Relaxed structures from a DFT study of these cases:
- an O vacancy with added F near the interface of HfO2/SiO2 on Si(001) (model 2)
- an O vacancy near the interface of HfO2/SiO2 on Si(001) (model 2)

They can include metastable forms and reference structures, such as a clean host or a free molecule. Learned potentials proposed many of the starting structures, and made any amorphous part.

A periodic cell (H4Hf33O129Si122, charge +2), relaxed in r2SCAN:
288
Lattice="10.8885 0 0 0 10.8885 0 -0.2638 -0.329 39.0348" pbc="T T T"
O 7.951 7.984 0.217
O 2.74 8.071 0.267
O 2.672 2.572 0.368
Si 1.655 6.887 0.55
Si 9.021 9.18 0.524
Si 7.362 1.63 0.595
Si 6.83 6.874 0.647
Si 1.575 1.415 0.697
Si 8.981 3.448 0.677
Si 3.851 9.194 0.702
Si 3.749 3.718 0.77
Si 10.779 8.02 1.735
Si 5.472 2.515 1.853
Si 10.768 2.536 1.938
Si 8.03 5.231 1.896
Si 2.675 10.723 2.026
Si 8.091 10.766 2.036
Si 2.614 5.317 2.063
Si 5.363 8.035 2.071
Si 9.459 6.632 3.181
Si 1.22 9.34 3.244
Si 4.092 1.199 3.292
Si 1.206 3.938 3.32
Si 6.697 3.918 3.309
Si 9.517 1.157 3.371
Si 4.017 6.634 3.387
Si 6.701 9.43 3.376
Si 2.66 2.568 4.637
Si 8.113 7.994 4.633
Si 8.097 2.558 4.671
Si 5.364 5.251 4.726
Si 10.758 5.309 4.681
Si 2.6 8.013 4.67
Si 10.839 10.678 4.722
Si 5.35 10.752 4.764
Si 1.32 1.188 6.018
Si 9.429 3.928 6.046
Si 1.259 6.644 6.029
Si 6.741 6.642 6.018
Si 9.447 9.338 6.046
Si 6.742 1.222 6.058
Si 3.986 3.911 6.057
Si 3.961 9.361 6.053
Si 10.828 2.549 7.387
Si 5.377 2.571 7.429
Si 2.623 5.288 7.41
Si 8.073 5.29 7.424
Si 5.352 7.986 7.397
Si 10.803 7.989 7.426
Si 2.63 10.727 7.44
Si 8.085 10.72 7.411
Si 6.716 9.347 8.749
Si 4.021 1.193 8.757
Si 9.454 1.197 8.754
Si 1.28 3.917 8.761
Si 6.725 3.938 8.799
Si 3.986 6.636 8.781
Si 9.437 6.639 8.777
Si 1.26 9.354 8.789
Si 2.678 2.567 10.115
Si 8.132 2.584 10.148
Si 10.785 5.262 10.131
Si 8.075 8.005 10.147
Si 5.367 10.71 10.12
Si 5.342 5.281 10.174
Si 2.627 8.001 10.17
Si 10.752 10.688 10.152
Si 1.272 1.196 11.378
Si 6.761 1.181 11.424
Si 4.015 3.891 11.546
Si 1.219 6.623 11.488
Si 6.724 6.649 11.503
Si 4.013 9.375 11.506
Si 9.474 3.945 11.567
Si 9.385 9.348 11.573
Si 0.039 2.532 12.833
Si 2.576 5.268 12.847
Si 2.583 10.765 12.785
Si 8.024 -0.11 12.925
Si 5.469 2.491 12.855
Si 8.047 5.31 12.929
Si 10.724 7.919 12.925
Si 5.407 8.039 12.884
Si 3.959 1.219 14.129
Si 4.008 6.621 14.106
Si 1.248 9.363 14.112
Si 9.507 1.253 14.171
Si 6.793 3.846 14.301
Si 1.33 3.863 14.31
Si 6.625 9.47 14.346
Si 9.337 6.623 14.42
Si 4.978 4.909 15.35
Si 2.732 8.091 15.394
Si 3.4 3.118 15.456
Si 10.342 4.721 15.511
Si 10.648 10.553 15.473
Si 8.6 2.892 15.605
Si 4.795 10.468 15.627
Si 8.263 8.448 15.719
O 3.781 9.222 15.984
O 9.513 9.468 15.961
O 1.879 7.21 16.459
H 0.401 0.254 16.678
H 5.239 5.271 16.77
O 0.151 5.141 16.923
O 5.01 0.371 17.026
O 8.277 2.138 17.02
O 3.822 2.71 16.996
O 7.544 8.339 17.18
Si 1.039 6.339 17.545
Si 4.675 1.693 17.937
O -0.025 7.345 18.208
O 7.617 -0.11 18.372
Si 7.688 1.534 18.43
O 6.145 2.109 18.5
O 2.11 5.603 18.51
Si 7.574 9.167 18.603
O 3.858 7.459 19.017
O 3.639 1.544 19.183
O 8.897 8.683 19.393
O 4.095 9.991 19.369
O 6.289 8.629 19.453
O 8.655 2.04 19.605
Si 10.318 7.923 19.621
Si 3.05 6.207 19.684
Si 4.71 8.576 19.838
O 4.182 5.214 20.229
Si 3.62 0.35 20.257
O 0.574 8.795 20.277
O 10.456 3.848 20.573
O 9.921 6.623 20.568
O 6.784 5.827 20.776
Si 9.658 2.441 20.858
O 1.996 6.585 20.88
O 2.207 -0.076 20.954
O 10.736 1.195 21.038
Si 5.408 5.151 21.291
O 4.228 8.389 21.388
O 4.591 0.678 21.485
O 5.55 3.596 21.671
Hf 1.941 8.527 21.735
O 6.997 10.484 21.701
Hf 8.257 6.701 21.758
Hf 0.258 5.272 21.852
Si 1.015 0.573 21.959
O 8.761 2.491 22.211
O 9.119 8.644 22.215
Si 5.712 0.231 22.516
O 6.833 7.987 22.653
Si 7.731 9.382 22.656
O 0.671 10.031 22.697
O 5.077 5.802 22.796
O 9.228 5.456 22.864
O 1.682 1.589 22.973
O 0.025 3.709 23.048
O 0.574 7.384 22.974
O 2.047 5.061 23.126
O 6.107 1.507 23.446
O 2.933 8.217 23.526
Hf 5.427 3.523 23.615
Hf 4.936 7.739 23.645
O 5.419 9.999 23.683
Hf 9.147 3.369 23.95
O 8.192 10.101 24.032
Hf 1.645 3.227 24.137
Hf 10.366 8.901 24.058
O 3.699 2.809 24.31
O 7.212 4.012 24.276
Hf 1.964 6.595 24.482
O 8.949 7.755 24.993
Hf 6.72 0.39 25.222
O -0.105 2.446 25.221
O 3.824 6.559 25.181
O 8.285 1.881 25.271
O 0.645 5.245 25.338
O 6.158 7.511 25.296
O 0.1 10.287 25.428
O 0.661 7.857 25.626
O 5.225 4.354 25.863
O 9.103 4.504 25.933
O 5.847 1.939 26.133
Hf 9.974 6.361 26.128
O 2.074 3.382 26.152
Hf 9.825 0.855 26.286
Hf 3.929 2.696 26.422
Hf 7.179 3.6 26.399
O 5.742 10.024 26.44
Hf 7.488 8.556 26.483
O 8.24 10.479 26.525
Hf 5.168 6.265 26.757
Hf 0.245 3.731 27.033
O 3.322 0.898 27.192
Hf 1.236 9.467 27.17
O 3.112 8.727 27.279
O 6.852 5.233 27.537
O 8.953 7.543 27.502
O 9.738 2.348 27.685
O 0.062 0.068 27.891
O -0.14 5.581 27.868
O 6.23 7.76 27.86
Hf 4.528 10.073 28.131
O 3.822 6.114 28.244
O 7.246 2.791 28.302
O 3.872 3.389 28.333
O 1.128 2.706 28.519
O 0.759 8.066 28.502
Hf 2.845 1.734 29.141
O 6.478 10.072 29.093
Hf 2.737 7.626 29.241
O 2.361 10.209 29.172
Hf 9.936 7.124 29.299
O 4.644 0.824 29.373
Hf 10.488 1.387 29.439
Hf 7.174 4.486 29.523
O 8.612 0.727 29.617
Hf 6.614 1.26 29.557
O 8.892 5.426 29.738
O 4.428 8.577 29.666
Hf 6.378 8.08 29.91
Hf 4.114 4.673 29.995
O 5.911 5.992 30
O 8.522 8.382 30.096
O 5.671 3.165 30.267
O 1.436 1.243 30.504
O 2.703 5.966 30.513
O 2.908 3.18 30.811
O 10.494 10.419 30.787
O 10.472 2.855 31.028
O -0.165 6.445 31.016
O 1.861 8.208 31.052
Hf 1.628 10.178 31.16
Hf 8.517 10.272 31.212
O 7.849 3.811 31.383
O 7.019 1.092 31.498
Hf 9.696 4.717 31.571
O 6.752 9.186 31.68
Hf 1.368 2.709 32.008
O 3.372 10.413 32.045
O 4.933 4.695 32.151
Hf 1.561 6.519 32.232
Hf 6.156 2.843 32.313
O 0.805 4.576 32.491
O 5.391 7.382 32.585
O 1.106 0.721 32.903
O 4.721 1.594 32.934
Si 6.169 8.71 33.123
Si 4.738 5.977 33.151
O 8.864 10.317 33.198
Si 4.188 0.123 33.289
O 9.014 5.389 33.294
O 3.177 6.235 33.374
O 0.588 7.608 33.583
O 5.273 9.892 33.767
O 6.617 3.319 34.179
O 7.393 8.411 34.16
Si 1.657 0.899 34.408
O 1.588 2.598 34.387
O 5.6 5.748 34.498
O 3.137 0.317 34.562
Si 8.55 9.514 34.557
Si 9.252 5.151 34.855
O 10.188 3.808 35.028
Si 0.04 7.645 35.077
Si 6.425 4.54 35.183
O 9.902 8.894 35.231
Si 0.808 3.555 35.512
O 10.067 6.354 35.54
O 0.73 0.388 35.629
O 7.887 5.002 35.706
O 1.655 4.886 35.75
O 7.908 10.399 35.794
O 1.34 7.554 36.103
O 5.518 4.239 36.506
Si 1.939 6.17 36.698
O 0.747 2.663 36.873
O 3.555 6.187 36.928
Si 0.231 1.129 36.976
O 9.52 1.091 37.132
Si 8.35 -0.023 37.255
Si 4.695 5.183 37.504
O 7.114 0.657 38.105
O 1.166 5.875 38.133
O 8.98 9.644 38.162
O 0.858 0.444 38.31
H 9.101 3.529 38.338
O 5.752 6.064 38.375
O 3.948 4.125 38.467
H 4.215 9.454 38.529

A periodic cell (H4Hf33O129Si122, charge +1, net moment 1 μB), relaxed in r2SCAN:
288
Lattice="10.8885 0 0 0 10.8885 0 -0.2638 -0.329 39.0348" pbc="T T T"
O 7.949 7.979 0.206
O 2.74 8.063 0.26
O 2.668 2.569 0.358
Si 9.021 9.172 0.539
Si 7.357 1.622 0.615
Si 1.651 6.883 0.568
Si 1.574 1.413 0.711
Si 8.975 3.436 0.698
Si 6.832 6.871 0.66
Si 3.847 9.184 0.719
Si 3.748 3.71 0.78
Si 10.776 8.013 1.734
Si 5.466 2.511 1.854
Si 10.768 2.526 1.946
Si 8.026 5.227 1.901
Si 2.671 10.718 2.029
Si 8.09 10.756 2.039
Si 2.614 5.307 2.063
Si 5.364 8.026 2.076
Si 9.459 6.626 3.19
Si 4.089 1.193 3.301
Si 1.205 3.931 3.33
Si 6.695 3.91 3.316
Si 1.218 9.331 3.252
Si 9.517 1.145 3.38
Si 4.017 6.624 3.394
Si 6.698 9.423 3.388
Si 2.659 2.562 4.637
Si 8.11 7.989 4.633
Si 8.097 2.549 4.669
Si 5.362 5.243 4.728
Si 10.757 5.301 4.682
Si 2.599 8.003 4.668
Si 10.838 10.669 4.725
Si 5.346 10.743 4.766
Si 1.321 1.18 6.022
Si 9.427 3.918 6.05
Si 1.259 6.637 6.033
Si 6.741 6.634 6.022
Si 6.74 1.214 6.061
Si 3.985 3.902 6.063
Si 9.445 9.329 6.052
Si 3.958 9.351 6.057
Si 10.827 2.539 7.383
Si 5.377 2.562 7.427
Si 2.621 5.28 7.407
Si 8.072 5.281 7.421
Si 5.35 7.976 7.393
Si 10.804 7.98 7.423
Si 2.629 10.718 7.438
Si 8.082 10.712 7.408
Si 6.714 9.338 8.749
Si 4.021 1.184 8.758
Si 9.453 1.188 8.755
Si 1.279 3.908 8.761
Si 6.723 3.931 8.801
Si 3.985 6.628 8.783
Si 9.438 6.631 8.776
Si 1.259 9.347 8.791
Si 2.676 2.558 10.108
Si 8.133 2.578 10.142
Si 10.784 5.254 10.124
Si 8.076 7.996 10.138
Si 5.365 10.7 10.114
Si 10.748 10.678 10.146
Si 5.338 5.271 10.17
Si 2.628 7.995 10.165
Si 1.271 1.184 11.374
Si 6.762 1.172 11.419
Si 4.013 3.88 11.545
Si 1.22 6.614 11.484
Si 6.723 6.642 11.498
Si 4.013 9.368 11.508
Si 9.476 3.938 11.566
Si 9.384 9.336 11.572
Si 0.04 2.525 12.822
Si 5.469 2.48 12.842
Si 2.575 5.259 12.839
Si 2.583 10.758 12.776
Si 8.046 5.302 12.92
Si 10.724 7.909 12.915
Si 5.411 8.031 12.875
Si 8.024 10.77 12.913
Si 3.958 1.214 14.126
Si 4.008 6.616 14.097
Si 1.247 9.355 14.106
Si 9.506 1.247 14.163
Si 6.789 3.839 14.291
Si 1.325 3.858 14.308
Si 6.627 9.464 14.346
Si 9.333 6.617 14.417
Si 4.971 4.897 15.336
Si 3.39 3.11 15.438
Si 2.74 8.091 15.378
Si 10.341 4.72 15.497
Si 10.645 10.545 15.459
Si 8.601 2.892 15.588
Si 4.8 10.464 15.609
Si 8.266 8.442 15.702
O 3.784 9.22 15.985
O 9.513 9.464 15.971
O 1.899 7.209 16.462
H 0.403 0.248 16.662
H 5.231 5.257 16.759
O 0.147 5.147 16.919
O 5.017 0.357 17.024
O 8.284 2.141 17.017
O 3.816 2.702 16.989
O 7.552 8.332 17.179
Si 1.042 6.34 17.526
Si 4.676 1.686 17.914
O -0.012 7.356 18.201
O 7.629 -0.112 18.378
Si 7.688 1.535 18.414
O 6.144 2.103 18.495
O 2.097 5.605 18.518
Si 7.579 9.164 18.588
O 3.867 7.45 19.029
O 3.646 1.537 19.175
O 8.892 8.672 19.404
O 4.089 9.979 19.381
O 6.296 8.631 19.456
O 8.648 2.043 19.605
Si 10.325 7.927 19.606
Si 3.044 6.203 19.681
Si 4.72 8.57 19.841
Si 3.625 0.352 20.25
O 4.166 5.202 20.239
O 0.572 8.801 20.281
O 10.459 3.844 20.579
O 9.934 6.625 20.559
Si 9.654 2.436 20.849
O 6.773 5.834 20.766
O 1.998 6.591 20.886
O 2.211 -0.073 20.957
O 10.734 1.191 21.031
Si 5.403 5.149 21.285
O 4.242 8.382 21.397
O 4.589 0.68 21.485
O 5.558 3.596 21.669
Hf 8.256 6.715 21.726
Hf 1.945 8.532 21.726
O 7.001 10.494 21.708
Hf 0.254 5.279 21.839
Si 1.015 0.576 21.953
O 8.769 2.486 22.213
O 9.121 8.653 22.221
Si 5.712 0.238 22.515
O 6.835 7.991 22.646
Si 7.73 9.387 22.658
O 0.675 10.038 22.7
O 9.211 5.466 22.841
O 5.077 5.795 22.796
O 1.671 1.602 22.966
O 0.574 7.389 22.975
O 0.017 3.735 23.062
O 2.049 5.064 23.126
O 6.101 1.515 23.45
O 2.933 8.224 23.524
Hf 5.422 3.537 23.612
Hf 4.934 7.743 23.632
O 5.418 10.005 23.683
Hf 9.139 3.374 23.945
O 8.184 10.101 24.04
Hf 1.64 3.234 24.135
Hf 10.368 8.903 24.053
O 3.696 2.816 24.309
O 7.207 4.017 24.277
Hf 1.964 6.6 24.477
O 8.952 7.759 24.995
Hf 6.714 0.395 25.221
O -0.11 2.45 25.22
O 3.825 6.563 25.176
O 8.281 1.886 25.271
O 0.651 5.253 25.345
O 6.158 7.518 25.29
O 0.097 10.292 25.428
O 0.664 7.863 25.625
O 5.222 4.359 25.864
O 9.103 4.511 25.931
O 5.845 1.942 26.141
Hf 9.977 6.367 26.129
O 2.07 3.38 26.151
Hf 9.821 0.86 26.285
Hf 3.927 2.7 26.421
Hf 7.177 3.605 26.397
O 5.738 10.028 26.438
Hf 7.488 8.561 26.477
O 8.235 10.486 26.529
Hf 5.168 6.273 26.752
Hf 0.242 3.735 27.032
O 3.318 0.902 27.189
Hf 1.234 9.474 27.167
O 3.109 8.734 27.277
O 6.852 5.239 27.532
O 8.953 7.55 27.5
O 9.736 2.353 27.684
O 0.06 0.074 27.89
O -0.142 5.584 27.87
O 6.233 7.766 27.857
Hf 4.526 10.08 28.13
O 3.822 6.121 28.236
O 7.248 2.798 28.301
O 3.866 3.394 28.331
O 1.125 2.711 28.519
O 0.757 8.073 28.499
Hf 2.841 1.737 29.141
O 6.472 10.079 29.09
Hf 2.735 7.629 29.236
O 2.36 10.222 29.171
Hf 9.932 7.134 29.3
O 4.643 0.834 29.368
Hf 10.486 1.392 29.441
Hf 7.172 4.493 29.521
O 8.611 0.731 29.615
Hf 6.615 1.267 29.555
O 8.887 5.437 29.738
O 4.425 8.582 29.662
Hf 6.377 8.088 29.91
Hf 4.111 4.676 29.993
O 5.908 5.998 29.994
O 8.52 8.39 30.096
O 5.67 3.171 30.262
O 1.434 1.248 30.506
O 2.698 5.97 30.503
O 2.906 3.183 30.811
O 10.492 10.425 30.787
O 10.47 2.857 31.032
O -0.165 6.453 31.012
O 1.861 8.214 31.046
Hf 1.626 10.185 31.165
Hf 8.515 10.284 31.222
O 7.849 3.815 31.375
O 7.023 1.099 31.496
Hf 9.696 4.723 31.569
O 6.751 9.199 31.675
Hf 1.366 2.713 32.013
O 3.374 10.416 32.04
O 4.934 4.701 32.143
Hf 1.561 6.527 32.233
Hf 6.156 2.853 32.314
O 0.807 4.583 32.481
O 5.4 7.389 32.568
O 1.109 0.722 32.904
O 4.724 1.596 32.922
Si 4.745 5.985 33.143
Si 6.173 8.716 33.12
O 8.857 10.327 33.204
Si 4.189 0.128 33.286
O 9.011 5.394 33.285
O 3.185 6.247 33.358
O 0.593 7.613 33.582
O 5.272 9.894 33.761
O 6.608 3.33 34.174
O 7.398 8.415 34.152
Si 1.657 0.906 34.413
O 1.584 2.605 34.379
O 5.609 5.76 34.485
O 3.14 0.328 34.556
Si 8.549 9.521 34.569
Si 9.251 5.155 34.849
O 10.188 3.814 35.011
Si 0.046 7.649 35.08
Si 6.418 4.549 35.187
O 9.91 8.901 35.221
Si 0.804 3.562 35.515
O 10.062 6.361 35.528
O 0.737 0.391 35.631
O 1.646 4.894 35.749
O 7.886 5.005 35.696
O 7.904 10.391 35.805
O 1.342 7.551 36.101
O 5.507 4.25 36.497
Si 1.937 6.169 36.717
O 0.739 2.663 36.865
O 3.554 6.181 36.928
Si 0.229 1.126 36.986
O 9.518 1.083 37.115
Si 8.348 -0.03 37.274
Si 4.692 5.18 37.522
O 7.115 0.658 38.111
O 1.159 5.876 38.138
O 8.984 9.637 38.167
O 0.857 0.446 38.313
H 9.091 3.506 38.353
O 5.755 6.057 38.38
O 3.944 4.113 38.465
H 4.214 9.446 38.547

A periodic cell (FH4Hf33O129Si122, net moment 1 μB), relaxed in r2SCAN:
289
Lattice="10.8885 0 0 0 10.8885 0 -0.2638 -0.329 39.0348" pbc="T T T"
O 7.958 8.005 0.178
O 2.754 8.085 0.232
O 2.671 2.591 0.335
Si 9.031 9.194 0.539
Si 7.362 1.647 0.619
Si 1.664 6.91 0.572
Si 1.578 1.442 0.725
Si 8.981 3.459 0.701
Si 6.845 6.899 0.658
Si 3.854 9.209 0.719
Si 3.751 3.729 0.78
Si 10.788 8.043 1.711
Si 5.472 2.545 1.835
Si 10.778 2.556 1.944
Si 8.036 5.258 1.889
Si 2.63 5.333 2.05
Si 2.681 10.746 2.022
Si 8.104 10.78 2.023
Si 5.377 8.054 2.062
Si 9.472 6.663 3.178
Si 1.227 9.358 3.244
Si 4.101 1.228 3.293
Si 6.703 3.939 3.305
Si 1.218 3.966 3.324
Si 9.527 1.172 3.375
Si 4.032 6.651 3.386
Si 6.709 9.458 3.38
Si 2.674 2.6 4.617
Si 8.106 2.578 4.647
Si 2.612 8.031 4.645
Si 8.125 8.029 4.61
Si 5.377 5.276 4.714
Si 10.776 5.343 4.655
Si 10.853 10.701 4.711
Si 5.359 10.78 4.744
Si 1.339 1.218 6.005
Si 9.445 3.959 6.013
Si 1.274 6.674 6.023
Si 6.761 6.672 6.004
Si 3.972 9.387 6.03
Si 9.457 9.364 6.044
Si 6.751 1.247 6.051
Si 3.998 3.937 6.055
Si -0.046 2.591 7.339
Si 5.391 2.597 7.411
Si 2.637 5.321 7.39
Si 8.105 5.319 7.381
Si 5.365 8.021 7.358
Si 10.822 8.019 7.406
Si 8.093 10.75 7.392
Si 2.653 10.753 7.406
Si 4.032 1.215 8.746
Si 9.473 1.248 8.714
Si 1.287 3.946 8.739
Si 6.721 9.37 8.736
Si 6.761 3.976 8.759
Si 4.006 6.681 8.754
Si 9.454 6.666 8.76
Si 1.286 9.39 8.765
Si 2.678 2.593 10.075
Si 8.155 2.626 10.11
Si 5.394 5.334 10.1
Si 10.805 5.298 10.106
Si 2.654 8.045 10.145
Si 8.086 8.026 10.113
Si 5.377 10.732 10.1
Si 10.779 10.751 10.08
Si 1.276 1.227 11.375
Si 6.787 1.211 11.39
Si 4.073 3.934 11.431
Si 1.251 6.658 11.466
Si 6.741 6.675 11.504
Si 4.03 9.411 11.519
Si 9.417 9.413 11.475
Si 9.487 3.984 11.552
Si 2.68 5.292 12.741
Si 2.585 -0.085 12.781
Si 5.46 2.533 12.756
Si 0.021 2.567 12.816
Si 10.738 8.017 12.826
Si 8.063 -0.092 12.852
Si 8.06 5.317 12.93
Si 5.428 8.065 12.888
Si 3.981 1.292 14.097
Si 4.002 6.654 14.117
Si 1.256 9.381 14.117
Si 9.517 1.242 14.156
Si 1.463 3.863 14.167
Si 6.733 3.846 14.255
Si 9.313 6.786 14.307
Si 6.679 9.528 14.327
Si 0.235 5.568 15.032
Si 4.978 4.939 15.346
Si 3.422 3.156 15.449
Si 2.79 8.184 15.406
Si 4.877 10.572 15.548
Si 10.665 10.575 15.469
Si 8.313 2.637 15.596
Si 8.285 8.52 15.715
O 3.876 9.322 15.892
F 9.261 3.822 16.134
O 9.531 9.524 16.059
H 0.439 0.316 16.645
O 0.479 5.422 16.639
H 5.295 5.283 16.762
O 2.126 7.551 16.76
O 7.964 1.797 16.946
O 5.036 0.422 17.006
O 3.783 2.738 17.026
O 7.559 8.334 17.191
Si 1.195 6.509 17.561
Si 4.621 1.693 17.938
O -0.011 7.334 18.243
Si 7.561 1.429 18.48
O 2.103 5.622 18.576
Si 7.554 9.075 18.643
O 7.512 10.686 18.574
O 6.051 2.066 18.652
O 3.861 7.43 19.128
O 3.555 1.477 19.169
O 4.18 9.959 19.441
O 6.311 8.478 19.528
O 8.875 8.596 19.455
O 8.63 2.019 19.553
Si 10.322 7.885 19.642
Si 3.048 6.173 19.752
Si 4.742 8.529 19.918
Si 3.62 0.32 20.268
O 4.16 5.153 20.285
O 0.558 8.761 20.332
O 10.449 3.796 20.589
O 9.94 6.579 20.596
Si 9.63 2.388 20.818
O 6.772 5.778 20.804
O 2.208 -0.138 20.974
O 10.714 1.14 21.008
O 2.001 6.555 20.959
Si 5.402 5.101 21.322
O 4.557 0.688 21.519
O 4.247 8.365 21.474
O 5.552 3.55 21.707
Hf 8.246 6.687 21.741
O 6.963 10.457 21.732
Hf 0.238 5.232 21.848
Hf 1.935 8.505 21.766
Si 0.995 0.537 21.941
O 8.758 2.439 22.196
O 9.102 8.63 22.248
Si 5.68 0.216 22.539
O 6.819 7.956 22.674
Si 7.704 9.356 22.68
O 0.653 10.016 22.721
O 5.066 5.755 22.828
O 1.651 1.579 22.94
O 9.192 5.427 22.852
O 0.555 7.36 23.012
O -0.004 3.7 23.082
O 2.034 5.019 23.158
O 6.089 1.485 23.475
Hf 5.399 3.505 23.645
O 2.908 8.199 23.571
Hf 4.911 7.714 23.653
O 5.388 9.984 23.711
Hf 9.113 3.323 23.938
Hf 1.622 3.187 24.144
Hf 10.353 8.869 24.07
O 8.153 10.071 24.063
O 3.677 2.762 24.33
O 7.195 3.981 24.29
Hf 1.945 6.56 24.503
O 8.934 7.73 25.012
Hf 6.693 0.362 25.239
O -0.123 2.408 25.23
O 3.809 6.527 25.198
O 8.266 1.85 25.281
O 6.14 7.492 25.312
O 0.63 5.222 25.37
O 0.081 10.259 25.445
O 0.645 7.83 25.654
O 5.208 4.328 25.877
O 9.091 4.472 25.939
Hf 9.954 6.333 26.145
O 5.832 1.915 26.161
O 2.054 3.35 26.162
Hf 9.806 0.828 26.302
Hf 3.91 2.669 26.441
Hf 7.169 3.574 26.41
Hf 7.471 8.534 26.498
O 5.719 9.998 26.46
O 8.218 10.458 26.551
Hf 5.158 6.244 26.769
Hf 0.227 3.706 27.041
O 3.305 0.873 27.204
Hf 1.217 9.443 27.178
O 3.093 8.71 27.296
O 6.846 5.212 27.539
O 8.94 7.526 27.516
O 9.724 2.324 27.696
O 0.048 0.045 27.905
O -0.163 5.552 27.886
O 6.222 7.737 27.881
O 3.809 6.093 28.248
Hf 4.511 10.055 28.153
O 7.24 2.774 28.314
O 3.851 3.367 28.347
O 1.113 2.682 28.531
O 0.745 8.05 28.518
O 6.456 10.053 29.107
Hf 2.827 1.706 29.162
Hf 2.721 7.6 29.25
O 2.355 10.213 29.192
Hf 9.917 7.115 29.316
O 4.635 0.815 29.381
Hf 10.477 1.366 29.458
Hf 7.162 4.47 29.533
O 8.602 0.706 29.62
Hf 6.606 1.244 29.569
O 4.41 8.554 29.678
O 8.871 5.423 29.754
Hf 6.361 8.064 29.938
Hf 4.099 4.648 30.009
O 5.894 5.971 30.002
O 8.505 8.365 30.114
O 5.663 3.147 30.273
O 1.42 1.226 30.527
O 2.685 5.943 30.512
O 2.898 3.155 30.828
O 10.484 10.404 30.796
O 10.457 2.833 31.047
O -0.167 6.432 31.017
O 1.858 8.195 31.056
Hf 1.617 10.164 31.188
Hf 8.506 10.269 31.239
O 7.843 3.794 31.384
O 7.024 1.083 31.506
Hf 9.691 4.707 31.579
O 6.741 9.198 31.686
Hf 1.355 2.692 32.033
O 4.926 4.68 32.149
O 3.369 10.4 32.051
Hf 1.555 6.511 32.248
Hf 6.152 2.836 32.33
O 0.802 4.568 32.486
O 5.416 7.371 32.548
O 1.104 0.703 32.922
O 4.731 1.569 32.931
Si 4.752 5.974 33.141
Si 6.173 8.7 33.131
O 8.849 10.322 33.211
Si 4.184 0.107 33.3
O 9.006 5.39 33.284
O 3.194 6.25 33.352
O 0.586 7.612 33.577
O 5.257 9.863 33.774
O 6.602 3.325 34.181
O 7.401 8.407 34.157
Si 1.655 0.9 34.432
O 1.586 2.6 34.376
O 5.626 5.76 34.473
O 3.139 0.319 34.565
Si 8.545 9.521 34.585
Si 9.254 5.153 34.85
O 10.198 3.817 34.995
Si 0.048 7.651 35.083
Si 6.42 4.547 35.197
O 9.913 8.903 35.218
Si 0.811 3.568 35.518
O 10.059 6.365 35.52
O 0.741 0.392 35.648
O 1.648 4.905 35.741
O 7.891 4.996 35.694
O 7.897 10.394 35.807
O 1.35 7.555 36.086
O 5.505 4.261 36.497
Si 1.949 6.177 36.722
O 0.742 2.671 36.861
O 3.567 6.194 36.902
Si 0.224 1.137 37.002
O 9.511 1.101 37.086
Si 8.344 -0.012 37.281
Si 4.697 5.199 37.53
O 7.115 0.686 38.102
O 1.17 5.893 38.134
O 8.995 9.659 38.157
O 0.844 0.464 38.326
H 9.097 3.519 38.352
O 5.766 6.077 38.37
O 3.933 4.136 38.453
H 4.221 9.477 38.547
